First-principles data

Compound; Space group; Functional; Sound velocity, longitudinal [km s⁻¹]; v_T [km s⁻¹]; θ_D [K]; experiment
hcp Cd; P63/mmc; AM05; 3.17; 1.72; 199; longitudinal speed of sound = 2.78 km/s (plate (bulk) velocity), transverse speed of sound = 1.5 km/s (293 K, isotropic solid), Debye temperature = 209 K (low-temperature value)